Simulation summary

We ran DFT (r2SCAN) on F₆MgTa in P1̄, No. 2 and found that its electron mass (at 26° from [10−1]) is 18 m_e and its electron mass (at 7° from [1−10]) is 41 m_e.